Simulation summary

| compound | system | functional | remark | result |
|---|---|---|---|---|
| a Si vacancy near the interface of SiO2 on relaxed Si0.75Ge0.25(001) | 3.8 Å into the Si0.75Ge0.25 from interface 1, at a site bonded to 1 Ge + 3 Si | HISS | one site in one model; one charge is only metastable; includes a wider rearrangement of the stack; the defect moves or rebonds away from this site; not converged with the cell's size; the same calculation in HSE06 missed its lab check | transition level above valence band of Si0.75Ge0.25 (0/-1) 1.61 eV |
| B on Si's site with added H near the interface of pseudomorphic Si0.75Ge0.25 on Si(001) | 7.6 Å into the Si0.75Ge0.25 from interface 1 | DFT-HSE06 | one site in one model; one charge is only metastable; the passivant doesn't stay bonded at the defect; this method missed its lab check | transition level above valence band of Si0.75Ge0.25 (0/-1) 1.69 eV; transition level above valence band of Si0.75Ge0.25 (0/-2) 1.05 eV |